{"compound": "GaIn3As4", "space_group": "Amm2, No. 38", "system": "B atom occupying a Ga lattice site (B_Ga), 1 in 4", "method": "HSE", "remark": "doubtful: it includes the strain energy of another functional's geometry", "substitution energy [eV]": 2.26}
{"compound": "ZnMn2C", "space_group": "R-3m, No. 166", "system": "(11-20) facet, 8.4 Å film", "method": "HISS", "magnetization M [μB/atom]": 1.58}
{"compound": "Ir2LaGeP", "space_group": "P4/nmm, No. 129", "system": "(100) facet, 8.3 Å film", "method": "HISS+SOC", "theoretical band gap [eV]": 0.00}
{"compound": "Zn5HgS4Se2", "space_group": "P1, No. 1", "system": "Mg atom occupying a Zn lattice site (Mg_Zn) (site 1 of 5), 1 in 10", "method": "HSE", "theoretical widest band gap in the vicinity of the Fermi level [eV]": 2.081, "theoretical energy gap between occupied and unoccupied states [eV]": 2.081}